r²SCAN run on Pt2Pd4GeSi2 in Amm2, Zn substituting for Pt (4-fold site), 1 in 8 finished: mean density of states in a window of roughly ±0.4 eV centred on E_F = 0.173 states/eV per atom